compound	symmetry	system	theory	E_vac − EF [eV]
SrMg2Zn2In2	R-3m	(11-20) surface, 11.5 Å film	PBEsol	3.73
NbCrN	P4/nmm	(110) surface, 6.4 Å film	r2SCAN	3.70
Ca3Mg4Sc	P4/mmm	(110) surface, 8.0 Å film	PBEsol	3.28
TaNiGa	P-62m	(10-10) surface, 10.9 Å film	r2SCAN+rVV10	4.36